Calculations on NaLiSnTe2 [P4/nmm] with r²SCAN+rVV10 yield a magnetization M of 0.0 Bohr magnetons per atom.
With r2SCAN, we obtain for RbNbO3 [Pm-3m] a calculated smallest direct band-gap energy E_g,dir of 2.38 eV.